Simulation summary

| Crystal | Symmetry | Functional | Calculated band gap Eg [eV] |
|---|---|---|---|
| Al₅As₃S₃ | Pmm2 | HSE06 | 2.3 |